diamond cubic silicon, (001) face, 13.6 Å film, hydrogen-capped by hybrid DFT (HSE06) → ionisation energy 5.3 eV
NbS2Cl2 (C2/m), sheet, 1 layer by optB88-vdW → ionisation energy 5.7 eV
Li2 Nb1 O6 Ta1 (Amm2, No. 38), (010) face, 6.6 Å film by DFT (PBE) → ionisation energy 7.8 eV
Mo3S4Se2, Cl substituting for S (site 3 of 4) in a sheet, 1 in 12 by r²SCAN+D3(BJ) (remark: doubtful) → ionisation energy 4.4 eV
La2 N4 O3 Si3 (P-42_1m, No. 113), (100) face, 11.7 Å film by DFT (PBEsol) → ionisation energy 4.1 eV
monoclinic HfO2 (P21/c), (010) surface, 7.8 Å film by DFT (PBE) → ionisation energy 3.8 eV
fluorite-type strontium chloride, (111) face, 16.0 Å film by PBE+D4 → ionisation energy 7.2 eV
ordered Sc0.6In0.4N (Immm, No. 71), (010) face, 4.5 Å film by DFT (PBEsol) → ionisation energy 4.0 eV
LiZnPS4 (lithium zinc thiophosphate) (I-4, No. 82), (100) face, 14.3 Å film by HSE06@PBE → ionisation energy 7.0 eV
Hf1 O4 W1 (Pmn2_1, No. 31), (100) face, 6.1 Å film by DFT (r2SCAN) → ionisation energy 3.7 eV
S2 Tl1 Y1 (R-3m, No. 166), (11-20) face, 4.0 Å film by HSE06@PBE → ionisation energy 6.0 eV
Al1 As1 Ga2 Sb2 (Imm2, No. 44), (100) face, 6.4 Å film by HSE06@PBE → ionisation energy 5.0 eV
Si3N4, (0001) film, about 7 Å thick, with P for the outermost N by DFT (PBEsol) → ionisation energy 5.8 eV
SnPbSeTe (P4/nmm), (100) surface, 8.8 Å film by LAK → ionisation energy 4.4 eV
In1 N2 Y1 (R-3m, No. 166), (11-20) face, 6.9 Å film by HSE06@PBE → ionisation energy 4.5 eV
S4 Sn1 Ti1 (Imma, No. 74), (110) face, 5.1 Å film by DFT (r2SCAN) → ionisation energy 6.3 eV